Simulation summary

(100) TaMoN surface (space group P4/nmm, tetragonal), 4.6 Å film | GGA-PBE | mean nearest-neighbor separation 2.057 Å | z_max − z_min of the slab's atomic positions 3.092 Å | min. internuclear distance 1.997 Å
(010) Zr6CN5 surface (space group Cmmm, orthorhombic), 6.9 Å film | GGA-PBEsol | surface formation energy 1.49 J/m^2
orthorhombic CuTe, neutral vacancy on the Te sublattice (V_Te), 32-atom cell, Te-rich | PET-OMat-S (machine-learned potential) (remark: doubtful: it includes the strain energy of another functional's geometry) | E_form 1.18 eV
ordered Ge1.5Si1.5N4 (space group R3, rhombohedral), neutral vacancy on the Ge sublattice (V_Ge), 28-atom cell | r²SCAN | M_tot per cell 4 μ_B | maximum atom-resolved spin moment 0.569 μ_B
B1 PbTe, neutral vacancy on the Pb sublattice (V_Pb), 32-atom cell | HSE06 | M_tot per cell 2 μ_B | maximum atom-resolved spin moment 0.084 μ_B
LiI (space group Fm-3m), (001) surface, 14.8 Å film | LDA (remark: doubtful: it includes the strain energy of another functional's geometry) | surface formation energy 0.19 J/m^2
MoAl12 (space group Im-3, cubic) | PET-OMAD-S (machine-learned potential) | average volume per atom 16.4 Å³/atom
In2CO (space group R3m), (11-20) surface, 9.2 Å film | GGA-PBEsol | calculated energy band gap 0.00 eV